Relaxed structures from a DFT study of Al(CH3O)(CH3) adsorbed on Al-terminated D023-ZrAl3(110)

They can include metastable forms and reference structures, such as a clean host or a free molecule. Learned potentials proposed many of the starting structures, and made any amorphous part.

A slab (Al67C2H6OZr18), relaxed in rev-vdW-DF2 with the first 48 atoms held:
94
Lattice="12.1265 0 0 -0.2084 12.1247 0 0 0 25" pbc="T T F"
Al 6.063 0 6
Al 0.993 1.01 6
Al 8.05 2.021 6
Al 2.979 3.031 6
Al 10.036 4.042 6
Al 4.966 5.052 6
Al -0.104 6.062 6
Al 6.952 7.073 6
Al 1.882 8.083 6
Al 8.938 9.094 6
Al 3.869 10.104 6
Al 10.925 11.114 6
Al 3.529 0.505 7.417
Zr 10.662 1.439 7.417
Zr 5.437 2.602 7.417
Al 0.444 3.537 7.417
Al 7.502 4.546 7.417
Zr 2.508 5.481 7.417
Zr 9.41 6.644 7.417
Al 4.416 7.579 7.417
Al 11.474 8.588 7.417
Zr 6.481 9.523 7.417
Zr 1.256 10.685 7.417
Al 8.389 11.62 7.417
Al 6.063 0 8.834
Al 0.993 1.01 8.834
Al 8.05 2.021 8.834
Al 2.979 3.031 8.834
Al 10.036 4.042 8.834
Al 4.966 5.052 8.834
Al -0.104 6.062 8.834
Al 6.952 7.073 8.834
Al 1.882 8.083 8.834
Al 8.938 9.094 8.834
Al 3.869 10.104 8.834
Al 10.925 11.114 8.834
Zr 3.451 0.581 10.25
Al 10.584 1.516 10.25
Al 5.515 2.525 10.25
Zr 0.522 3.46 10.25
Zr 7.423 4.623 10.25
Al 2.43 5.558 10.25
Al 9.488 6.567 10.25
Zr 4.495 7.502 10.25
Zr 11.396 8.665 10.25
Al 6.403 9.599 10.25
Al 1.334 10.608 10.25
Zr 8.467 11.543 10.25
Al 8.05 2.019 11.586
Al 10.04 4.043 11.578
Al 12.021 6.053 11.623
Al 1.876 8.083 11.573
Al 3.869 10.106 11.584
Al 5.853 12.123 11.585
Al 1.005 1.025 11.724
Al 2.961 3.02 11.723
Al 4.976 5.065 11.717
Al 6.939 7.062 11.713
Al 8.963 9.109 11.741
Al 10.912 11.101 11.722
Zr 1.266 10.685 13.05
Zr 10.651 1.441 13.061
Zr 5.437 2.59 13.051
Zr 2.506 5.499 13.054
Zr 9.419 6.606 13.06
Zr 6.485 9.521 13.06
Al 11.449 8.617 13.328
Al 3.461 0.572 13.421
Al 0.477 3.518 13.414
Al 7.403 4.603 13.367
Al 4.475 7.527 13.376
Al 8.46 11.551 13.412
Al 8.034 2.007 14.24
Al 9.983 3.994 14.212
Al 1.933 8.108 14.212
Al 3.877 10.114 14.236
Al 5.857 12.121 14.238
Al -0.002 6.112 14.383
Al 0.997 1.032 14.548
Al 2.956 3.032 14.547
Al 4.966 5.068 14.545
Al 6.913 7.091 14.53
Al 8.952 9.078 14.586
Al 10.918 11.07 14.556
Al 9.687 6.393 15.863
O 11.53 6.284 16.161
H 1.115 6.049 17.317
C 0.184 6.635 17.318
H 0.43 7.709 17.298
H 7.754 5.976 17.536
C 8.831 6.187 17.628
H 9.283 5.357 18.197
H 11.732 6.407 18.223
H 8.932 7.1 18.237

A slab (Al67C2H6OZr18), relaxed in rev-vdW-DF2 with the first 48 atoms held:
94
Lattice="12.1265 0 0 -0.2084 12.1247 0 0 0 25" pbc="T T F"
Al 6.063 0 6
Al 0.993 1.01 6
Al 8.05 2.021 6
Al 2.979 3.031 6
Al 10.036 4.042 6
Al 4.966 5.052 6
Al -0.104 6.062 6
Al 6.952 7.073 6
Al 1.882 8.083 6
Al 8.938 9.094 6
Al 3.869 10.104 6
Al 10.925 11.114 6
Al 3.529 0.505 7.417
Zr 10.662 1.439 7.417
Zr 5.437 2.602 7.417
Al 0.444 3.537 7.417
Al 7.502 4.546 7.417
Zr 2.508 5.481 7.417
Zr 9.41 6.644 7.417
Al 4.416 7.579 7.417
Al 11.474 8.588 7.417
Zr 6.481 9.523 7.417
Zr 1.256 10.685 7.417
Al 8.389 11.62 7.417
Al 6.063 0 8.834
Al 0.993 1.01 8.834
Al 8.05 2.021 8.834
Al 2.979 3.031 8.834
Al 10.036 4.042 8.834
Al 4.966 5.052 8.834
Al -0.104 6.062 8.834
Al 6.952 7.073 8.834
Al 1.882 8.083 8.834
Al 8.938 9.094 8.834
Al 3.869 10.104 8.834
Al 10.925 11.114 8.834
Zr 3.451 0.581 10.25
Al 10.584 1.516 10.25
Al 5.515 2.525 10.25
Zr 0.522 3.46 10.25
Zr 7.423 4.623 10.25
Al 2.43 5.558 10.25
Al 9.488 6.567 10.25
Zr 4.495 7.502 10.25
Zr 11.396 8.665 10.25
Al 6.403 9.599 10.25
Al 1.334 10.608 10.25
Zr 8.467 11.543 10.25
Al 6.059 -0.001 11.578
Al 8.049 2.022 11.586
Al 10.038 4.043 11.585
Al -0.105 6.06 11.584
Al 1.888 8.083 11.574
Al 3.87 10.114 11.623
Al 1.012 1.022 11.723
Al 2.968 3.017 11.724
Al 4.979 5.066 11.723
Al 6.928 7.057 11.741
Al 8.952 9.104 11.713
Al 10.915 11.101 11.717
Zr 2.498 5.481 13.05
Zr 10.663 1.452 13.051
Zr 5.449 2.601 13.061
Zr 9.406 6.645 13.06
Zr 6.472 9.56 13.059
Zr 1.259 10.668 13.054
Al 4.442 7.55 13.328
Al 3.495 0.524 13.414
Al 0.511 3.47 13.421
Al 7.431 4.616 13.412
Al 11.416 8.639 13.377
Al 8.488 11.564 13.367
Al 6.117 0.049 14.211
Al 8.065 2.035 14.24
Al 10.034 4.046 14.238
Al 12.014 6.053 14.236
Al 1.832 8.059 14.212
Al 3.767 10.055 14.384
Al 1.017 1.01 14.547
Al 2.976 3.01 14.548
Al 8.977 9.076 14.53
Al 10.925 11.099 14.545
Al 4.973 5.097 14.556
Al 6.939 7.09 14.587
Al 6.206 9.779 15.862
O 4.363 9.884 16.161
H 3.341 8.457 17.297
C 3.585 9.531 17.318
H 2.653 10.115 17.319
H 8.141 10.205 17.531
C 7.064 9.994 17.626
H 6.965 9.083 18.24
H 4.164 9.758 18.223
H 6.611 10.826 18.19

A slab (Al67C2H6OZr18), relaxed in rev-vdW-DF2 with the first 48 atoms held:
94
Lattice="12.1265 0 0 -0.2084 12.1247 0 0 0 25" pbc="T T F"
Al 6.063 0 6
Al 0.993 1.01 6
Al 8.05 2.021 6
Al 2.979 3.031 6
Al 10.036 4.042 6
Al 4.966 5.052 6
Al -0.104 6.062 6
Al 6.952 7.073 6
Al 1.882 8.083 6
Al 8.938 9.094 6
Al 3.869 10.104 6
Al 10.925 11.114 6
Al 3.529 0.505 7.417
Zr 10.662 1.439 7.417
Zr 5.437 2.602 7.417
Al 0.444 3.537 7.417
Al 7.502 4.546 7.417
Zr 2.508 5.481 7.417
Zr 9.41 6.644 7.417
Al 4.416 7.579 7.417
Al 11.474 8.588 7.417
Zr 6.481 9.523 7.417
Zr 1.256 10.685 7.417
Al 8.389 11.62 7.417
Al 6.063 0 8.834
Al 0.993 1.01 8.834
Al 8.05 2.021 8.834
Al 2.979 3.031 8.834
Al 10.036 4.042 8.834
Al 4.966 5.052 8.834
Al -0.104 6.062 8.834
Al 6.952 7.073 8.834
Al 1.882 8.083 8.834
Al 8.938 9.094 8.834
Al 3.869 10.104 8.834
Al 10.925 11.114 8.834
Zr 3.451 0.581 10.25
Al 10.584 1.516 10.25
Al 5.515 2.525 10.25
Zr 0.522 3.46 10.25
Zr 7.423 4.623 10.25
Al 2.43 5.558 10.25
Al 9.488 6.567 10.25
Zr 4.495 7.502 10.25
Zr 11.396 8.665 10.25
Al 6.403 9.599 10.25
Al 1.334 10.608 10.25
Zr 8.467 11.543 10.25
Al 8.05 2.019 11.586
Al 10.04 4.043 11.578
Al 12.021 6.053 11.624
Al 1.876 8.083 11.573
Al 3.869 10.106 11.584
Al 5.853 12.123 11.585
Al 1.005 1.025 11.724
Al 2.961 3.02 11.723
Al 4.976 5.065 11.717
Al 6.939 7.062 11.713
Al 8.963 9.11 11.741
Al 10.912 11.101 11.722
Zr 1.266 10.685 13.05
Zr 10.651 1.441 13.061
Zr 5.437 2.59 13.051
Zr 2.506 5.499 13.054
Zr 9.419 6.606 13.059
Zr 6.485 9.522 13.06
Al 11.449 8.617 13.327
Al 3.461 0.573 13.421
Al 0.477 3.519 13.414
Al 7.403 4.603 13.367
Al 4.475 7.527 13.376
Al 8.46 11.551 13.412
Al 8.034 2.007 14.24
Al 9.983 3.994 14.212
Al 1.933 8.108 14.211
Al 3.878 10.114 14.236
Al 5.857 12.121 14.238
Al -0.002 6.112 14.384
Al 0.997 1.032 14.548
Al 2.956 3.032 14.547
Al 4.966 5.068 14.545
Al 6.913 7.091 14.53
Al 8.952 9.078 14.586
Al 10.918 11.071 14.556
Al 9.687 6.395 15.863
O 11.53 6.287 16.162
H 1.12 6.092 17.317
C 0.18 6.662 17.313
H 0.409 7.74 17.282
H 7.753 5.992 17.54
C 8.831 6.195 17.629
H 9.279 5.362 18.197
H 11.733 6.436 18.222
H 8.94 7.108 18.238

A slab (Al67C2H6OZr18), relaxed in rev-vdW-DF2 with the first 48 atoms held:
94
Lattice="12.1265 0 0 -0.2084 12.1247 0 0 0 25" pbc="T T F"
Al 6.063 0 6
Al 0.993 1.01 6
Al 8.05 2.021 6
Al 2.979 3.031 6
Al 10.036 4.042 6
Al 4.966 5.052 6
Al -0.104 6.062 6
Al 6.952 7.073 6
Al 1.882 8.083 6
Al 8.938 9.094 6
Al 3.869 10.104 6
Al 10.925 11.114 6
Al 3.529 0.505 7.417
Zr 10.662 1.439 7.417
Zr 5.437 2.602 7.417
Al 0.444 3.537 7.417
Al 7.502 4.546 7.417
Zr 2.508 5.481 7.417
Zr 9.41 6.644 7.417
Al 4.416 7.579 7.417
Al 11.474 8.588 7.417
Zr 6.481 9.523 7.417
Zr 1.256 10.685 7.417
Al 8.389 11.62 7.417
Al 6.063 0 8.834
Al 0.993 1.01 8.834
Al 8.05 2.021 8.834
Al 2.979 3.031 8.834
Al 10.036 4.042 8.834
Al 4.966 5.052 8.834
Al -0.104 6.062 8.834
Al 6.952 7.073 8.834
Al 1.882 8.083 8.834
Al 8.938 9.094 8.834
Al 3.869 10.104 8.834
Al 10.925 11.114 8.834
Zr 3.451 0.581 10.25
Al 10.584 1.516 10.25
Al 5.515 2.525 10.25
Zr 0.522 3.46 10.25
Zr 7.423 4.623 10.25
Al 2.43 5.558 10.25
Al 9.488 6.567 10.25
Zr 4.495 7.502 10.25
Zr 11.396 8.665 10.25
Al 6.403 9.599 10.25
Al 1.334 10.608 10.25
Zr 8.467 11.543 10.25
Al 6.064 0.003 11.586
Al 8.05 2.019 11.588
Al 10.046 4.039 11.586
Al -0.104 6.074 11.564
Al 1.879 8.076 11.597
Al 3.863 10.105 11.587
Al 1.005 1.016 11.719
Al 2.964 3.01 11.729
Al 4.976 5.064 11.718
Al 6.95 7.072 11.699
Al 8.957 9.113 11.721
Al 10.913 11.098 11.726
Zr 10.648 1.44 13.049
Zr 9.425 6.634 13.045
Zr 6.473 9.542 13.044
Zr 5.439 2.604 13.068
Zr 2.489 5.482 13.068
Zr 1.265 10.667 13.06
Al 3.474 0.542 13.383
Al 0.488 3.455 13.352
Al 4.509 7.496 13.359
Al 11.422 8.637 13.424
Al 8.452 11.558 13.409
Al 7.435 4.617 13.452
Al 6.063 0.009 14.241
Al 8.045 2.02 14.241
Al 10.025 4.029 14.237
Al 11.983 6.039 14.199
Al 1.906 8.092 14.249
Al 3.876 10.095 14.242
Al 1.005 1.021 14.541
Al 2.981 2.978 14.53
Al 6.977 7.099 14.489
Al 8.952 9.109 14.543
Al 10.914 11.1 14.55
Al 5.002 5.035 14.647
Al 2.507 5.52 15.89
O 4.309 5.425 16.365
H 0.399 5.438 17.386
H 5.678 6.51 17.499
C 1.473 5.604 17.567
C 5.016 5.635 17.596
H 5.62 4.745 17.831
H 1.569 6.589 18.053
H 1.808 4.841 18.289
H 4.294 5.811 18.404
